Calculated properties

- CrZnO$_{4}$ (Cmcm): r2SCAN D$_{calc}$ 4.21 g/cm3, decomposition energy (negative if stable) -44 meV per atom, E$_{coh}$ 4.49 eV per atom
- Mn$_{3}$Cu$_{3}$O$_{8}$ (P4$_{3}$2$_{1}$2): r2SCAN+U D$_{calc}$ 5.61 g/cm3, decomposition energy (negative if stable) 8 meV per atom
- GeSbSe (P$\bar{3}$m1): r2SCAN+rVV10 D$_{calc}$ 5.44 g/cm3, decomposition energy (negative if stable) 63 meV per atom, E$_{coh}$ 3.27 eV per atom, total DOS at the Fermi energy 0.03 per eV per atom
- Bi$_{6}$HfTe$_{2}$ (P$\bar{3}$m1): r2SCAN+D4 D$_{calc}$ 8.79 g/cm3, decomposition energy (negative if stable) 52 meV per atom, total DOS at the Fermi energy 0.233 per eV per atom
- Ir$_{3}$TaH (Pm$\bar{3}$m): SCAN D$_{calc}$ 20.89 g/cm3, total DOS at the Fermi energy 0.37 per eV per atom
- GdTiO3 (Pnma): r2SCAN+U D$_{calc}$ 7.09 g/cm3, decomposition energy (negative if stable) -60 meV per atom
- Sn$_{4}$Ca$_{3}$SrO$_{12}$ (Pm): r2SCAN D$_{calc}$ 5.76 g/cm3, decomposition energy (negative if stable) 8 meV per atom, E$_{coh}$ 5.25 eV per atom
- In$_{2}$Sc$_{2}$Te$_{3}$Se (R3m): r2SCAN D$_{calc}$ 5.49 g/cm3, decomposition energy (negative if stable) 55 meV per atom, E$_{coh}$ 3.85 eV per atom, total DOS at the Fermi energy 0.06 per eV per atom
- BiTl (P3m1): r2SCAN+rVV10 D$_{calc}$ 10.90 g/cm3, decomposition energy (negative if stable) 15 meV per atom, E$_{coh}$ 2.46 eV per atom, total DOS at the Fermi energy 0.43 per eV per atom
- SrO2 (Immm): r2SCAN D$_{calc}$ 4.35 g/cm3, decomposition energy (negative if stable) 23 meV per atom, E$_{coh}$ 4.57 eV per atom [measured: SrO2 (tetragonal, I4/mmm): density 4.78 g/cm³ (298 K)]
- ZrSiSe (P4/nmm): r2SCAN+rVV10 D$_{calc}$ 5.94 g/cm3, decomposition energy (negative if stable) -110 meV per atom, E$_{coh}$ 5.74 eV per atom, total DOS at the Fermi energy 0.10 per eV per atom [measured: density 5.98 g/cm³ (tetragonal, X-ray density)]
- Bi$_{4}$As$_{3}$Se (Pm): r2SCAN+rVV10 D$_{calc}$ 8.54 g/cm3, decomposition energy (negative if stable) 57 meV per atom, E$_{coh}$ 2.81 eV per atom, total DOS at the Fermi energy 0.36 per eV per atom
- IrScLiP (F$\bar{4}$3m): r2SCAN D$_{calc}$ 8.18 g/cm3, decomposition energy (negative if stable) 262 meV per atom, E$_{coh}$ 4.87 eV per atom
- Y3MgC (Pm-3m): r2SCAN D$_{calc}$ 4.05 g/cm3, decomposition energy (negative if stable) -2 meV per atom, E$_{coh}$ 4.64 eV per atom, total DOS at the Fermi energy 0.41 per eV per atom
- CdAs$_{2}$ (C222$_{1}$): r2SCAN D$_{calc}$ 5.16 g/cm3, decomposition energy (negative if stable) 39 meV per atom, E$_{coh}$ 2.38 eV per atom [measured: CdAs2 (tetragonal, I4122): density 5.88 g/cm³]
- BeSi$_{2}$B$_{2}$ (I$\bar{4}$2d): r2SCAN D$_{calc}$ 2.71 g/cm3, decomposition energy (negative if stable) 64 meV per atom, E$_{coh}$ 5.10 eV per atom
- Dy3NiAl3Si2 (P-62m): r2SCAN+rVV10 D$_{calc}$ 6.82 g/cm3, total DOS at the Fermi energy 0.404 per eV per atom
- Cd$_{2}$SiTe$_{4}$ (I$\bar{4}$): r2SCAN+rVV10 D$_{calc}$ 5.61 g/cm3, decomposition energy (negative if stable) 0 meV per atom, E$_{coh}$ 2.83 eV per atom
- Cu$_{2}$Mg$_{3}$H (I4/mmm): r2SCAN D$_{calc}$ 3.91 g/cm3, decomposition energy (negative if stable) 110 meV per atom, E$_{coh}$ 2.58 eV per atom, total DOS at the Fermi energy 0.23 per eV per atom
- SnIn$_{3}$Cu$_{2}$ (Fmm2): r2SCAN D$_{calc}$ 8.28 g/cm3, E$_{coh}$ 3.02 eV per atom, total DOS at the Fermi energy 0.295 per eV per atom
- Rh$_{3}$Y$_{4}$ (R$\bar{3}$m): r2SCAN D$_{calc}$ 7.01 g/cm3, E$_{coh}$ 5.47 eV per atom, total DOS at the Fermi energy 0.463 per eV per atom
- YAgTe2 (P-421m): r2SCAN D$_{calc}$ 6.27 g/cm3, decomposition energy (negative if stable) 5 meV per atom, E$_{coh}$ 3.98 eV per atom [measured: density 6.45 g/cm³ (tetragonal, AgGdTe2 type, X-ray)]
- In$_{2}$PdRh (Fm$\bar{3}$m): r2SCAN+rVV10 D$_{calc}$ 10.90 g/cm3, decomposition energy (negative if stable) 28 meV per atom, E$_{coh}$ 4.42 eV per atom, total DOS at the Fermi energy 0.48 per eV per atom
- Li3Mn5Ni5Ge5 (I-4m2): r2SCAN D$_{calc}$ 6.75 g/cm3, decomposition energy (negative if stable) 26 meV per atom, E$_{coh}$ 3.85 eV per atom, total DOS at the Fermi energy 0.32 per eV per atom
- Zr3CuO (Cmcm): r2SCAN D$_{calc}$ 7.14 g/cm3, decomposition energy (negative if stable) 8 meV per atom, E$_{coh}$ 6.04 eV per atom, total DOS at the Fermi energy 0.74 per eV per atom
- half-Heusler BiNiSc: r2SCAN D$_{calc}$ 8.67 g/cm3, decomposition energy (negative if stable) -136 meV per atom, E$_{coh}$ 4.36 eV per atom
- YCa$_{2}$C$_{6}$ (I4/mmm): r2SCAN D$_{calc}$ 2.98 g/cm3, decomposition energy (negative if stable) 93 meV per atom, E$_{coh}$ 6.20 eV per atom, total DOS at the Fermi energy 0.14 per eV per atom
- NiMg$_{4}$Si (Cmce): r2SCAN D$_{calc}$ 2.57 g/cm3, E$_{coh}$ 2.74 eV per atom, total DOS at the Fermi energy 0.491 per eV per atom
- WRu2Zn (Fm-3m): HSE06 D$_{calc}$ 13.47 g/cm3, decomposition energy (negative if stable) -143 meV per atom
- rhombohedral BaTiO3 (R3m): r2SCAN D$_{calc}$ 5.94 g/cm3, decomposition energy (negative if stable) -41 meV per atom, E$_{coh}$ 6.46 eV per atom [measured: BaTiO3 (perovskite, P4mm): density 6.02 g/cm³]
- MgHf5N6 (C2/m): r2SCAN D$_{calc}$ 12.19 g/cm3, decomposition energy (negative if stable) 22 meV per atom, E$_{coh}$ 7.08 eV per atom, total DOS at the Fermi energy 0.23 per eV per atom
- Nb$_{2}$TiCaBa$_{4}$O$_{12}$ (Cm): r2SCAN D$_{calc}$ 5.91 g/cm3, decomposition energy (negative if stable) 7 meV per atom, E$_{coh}$ 6.37 eV per atom